Calculated properties

Crystal, Space group, Method, Result
NaAlH3BP2O10, C2/c, r²SCAN shifted to the HSE06 gap, threshold energy for direct absorption of 1 per micrometer 8.72 eV; calculated optical absorption onset relative to Eg 0.70 eV; threshold energy for direct absorption of 10 per micrometer 9.60 eV; direct absorption coefficient at 589 nm 0.00 per μm; limiting efficiency of a 0.5-micrometre-thick solar cell based on the direct absorption spectrum 0.0 %
Sr2TiNbO6, C2/m, r²SCAN+U, μ_0M_s 0.044 T; DOS spin polarization at EF 9 %
Ho₃Ir₂Ge₃ (holmium iridium germanide), No. 63, DFT-r2SCAN, holmium 5d occupation number per atom 2.1; occupied Ho 5d band center relative to the Fermi level -2.70 eV; iridium 5d occupation number per atom 8.1; occupied Ir 5d band center relative to the Fermi level -2.85 eV; germanium 4s occupation number per atom 1.3; occupied Ge 4s band center relative to the Fermi level -9.12 eV
CrVO₃ (chromium vanadium oxide), No. 161, r²SCAN+U, incompressibility 229 GPa
Ce₂ThN₃ (cerium thorium nitride), No. 164, DFT-r2SCAN, minimum thorium–nitrogen bond distance d_min 2.53 angstrom; minimum cerium–nitrogen bond distance d_min 2.55 angstrom
LiTlI₄ (lithium thallium iodide), No. 82, r²SCAN+rVV10, mean atomic volume 39.9 Å³ per atom
Ba1 Ge4 N7 Y1, No. 186, DFT-r2SCAN, elastic stiffness constant C11 280 GPa; elastic stiffness constant C12 98.0 GPa; elastic stiffness constant C13 90.0 GPa; elastic stiffness constant C33 299 GPa; elastic stiffness constant C44 88.9 GPa
LiV₆O₁₃ (lithium vanadium oxide), No. 12, r²SCAN+U, calculated E_CBM − E_VBM in the gapped spin channel 3.12 eV
orthorhombic MnP, Pnma, DFT-r2SCAN, imaginary part of the dielectric constant due to interband transitions at 0.5 eV 47; imaginary part of the dielectric constant due to interband transitions at 0.75 eV 34; imaginary part of the dielectric constant due to interband transitions at 1 eV 29; imaginary part of the dielectric constant due to interband transitions at 1.25 eV 25; imaginary part of the dielectric constant due to interband transitions at 1.5 eV 21; imaginary part of the dielectric constant due to interband transitions at 2 eV 20
BiMgCo₃O₈ (bismuth magnesium cobalt oxide), No. 166, r²SCAN+U, oxygen 2p occupation number per atom 5.0; band center ε_2p − E_VBM of occupied O states -3.67 eV
Y7PdBr12, R-3, DFT-HSE06, calculated lowest direct bandgap 0.61 eV
Tl₂W₂O₇ (thallium tungsten oxide), No. 14, DFT-r2SCAN, minimum tungsten–oxygen bond distance d_min 1.76 angstrom; minimum thallium–oxygen bond distance d_min 2.66 angstrom
As2 Ni8 P1, No. 12, DFT-r2SCAN, minimum nickel–phosphorus bond distance d_min 2.24 angstrom; minimum nickel–arsenic bond distance d_min 2.31 angstrom
C17H14CuN3S, P-1, r²SCAN+rVV10, ratio of bulk modulus to shear modulus 2.15; speed of sound (longitudinal) 3.78 km/s; S-wave velocity VS 2.03 km/s; average acoustic velocity 2.26 km/s; θD 316 K; minimum lattice thermal conductivity κ_min 0.96 W/(m K)
NaLiHg₂F₆ (sodium lithium mercury fluoride), No. 148, DFT-r2SCAN, mean Bader basin volume V_Bader of Na 7.3 Å³; mean Bader basin volume V_Bader of Li 2.8 Å³; mean Bader basin volume V_Bader of Hg 18.6 Å³; mean Bader basin volume V_Bader of F 13.3 Å³
In₉Ga₂Bi intermetallic, No. 123, DFT-r2SCAN, maximum ρλ over the transport axes 11.0 ×10⁻¹⁶ Ω m²